quaternary Heusler MnFeCoSi / DFT-r2SCAN (remark: doubtful: it includes the strain energy of another functional's geometry) / Mn₂CoSi–Fe₂CoSi mixing energy (F-43m endmembers as reference) 3.661 meV/atom